DFT results

crystal  space group  system  method  remark  surface energy [J/m2]
CoNiCuAl$_3$  P4mm, #99  (110) surface, 6.1 Å film  DFT (LDA)  doubtful: it includes the strain energy of another functional's geometry  1.95